compound; space group; system; theory; remark; formation energy with Fermi level at valence band top (charge +2) [eV]; formation energy with Fermi level at valence band top (charge +1) [eV]; formation energy with Fermi level at valence band top (charge 0) [eV]
orthorhombic BeSiN2; Pna21; interstitial Be, in the growth that favours it most; r2SCAN with HSE06 band edges; further charges may be stable; -2.45; 1.59; 6.21